Simulation summary

1. N2O adsorbed on bare Al(111), coverage 0.91 per nm², intact: r2SCAN+rVV10 (remark: at best metastable, as a reacted form is lower in r2SCAN+rVV10) distortion energy of the surface on adsorption 0.28 eV, ΔE_def of the adsorbate 4.78 eV, interaction energy between the deformed adsorbate and the deformed surface -6.46 eV, ΔE_c,nl on adsorption (nonlocal dispersion term) -0.17 eV, ΔE_ZPE on adsorption -0.03 eV, highest normal-mode wavenumber of the adsorbate in the harmonic approximation 1083 1/cm